tetragonal Mn2CaGeN4 (I-42m, No. 121) was studied in r²SCAN+U, where its net magnetic moment μ equals 0.0 μ_B/atom. rhombohedral MnSb2Se5 (R-3m, No. 166) was studied in r²SCAN+rVV10, where its net magnetic moment μ equals 0.4 μ_B/atom. Within r²SCAN+U, Ba2Sr6Ti5Re3O24 (C2/m) is found to have a net magnetic moment μ of 0.0 μ_B/atom. trigonal RhCo2Si (P-3m1, No. 164) was studied in r²SCAN (remark: the magnetic order is undecided), where its net magnetic moment μ equals 0.8 μ_B/atom. monoclinic Ca5GeP2 (C2/c, No. 15) was studied in r²SCAN+rVV10, where its net magnetic moment μ equals 0.0 μ_B/atom. Within r²SCAN, cubic RhCoMnSi (F-43m, No. 216) is found to have a net magnetic moment μ of 1.2 μ_B/atom. orthorhombic Bi2TeSe6 (Pnma, No. 62) was studied in r²SCAN+rVV10, where its net magnetic moment μ equals 0.0 μ_B/atom. Within r²SCAN, PdTe (R3m) is found to have a net magnetic moment μ of 0.0 μ_B/atom. Within r²SCAN, hexagonal BiY2Se (P6_3/mmc, No. 194) is found to have a net magnetic moment μ of 0.0 μ_B/atom. Within r²SCAN+rVV10, Y2Te2S (C2/c) is found to have a net magnetic moment μ of 0.0 μ_B/atom. triclinic GeV2Se5 (P-1, No. 2) was studied in r²SCAN+rVV10 (remark: the magnetic order is undecided), where its net magnetic moment μ equals 0.2 μ_B/atom. Within HSE, tetragonal OsInO4 (I4_1md, No. 109) is found to have a net magnetic moment μ of 0.0 μ_B/atom.